ordered W0.5Mo0.5O2 (P-42_1m) by PET-MAD-S 1.6 (machine-learned potential) → bulk modulus 254 GPa
fcc Ni by DFT-r2SCAN → bulk modulus 219 GPa [lab value: bulk modulus 188 GPa (fcc, 0 K)]